formula; space group; theory; surface energy per unit area [J m⁻²]
Au1 N2 Re1 (10-10) surface; P6_3/mmc; DFT-r2SCAN; 2.09